Simulation summary

zincblende silicon carbide, carbon-site indium, +2 charge state with 3 unpaired e⁻, excluding scattering by free carriers; r2SCAN + T-matrix and Boltzmann transport (remark: this method missed its lab check on dopants that give free carriers; the defect's scattering is probably a little low; leaves out scattering by the defect's spin or reorientation; may not be converged in the phonon mesh; rough, as it's largely extrapolated to long waves); lattice thermal conductivity κ_L (300 K, 1e21 defects/cm³): 53.6 W/mK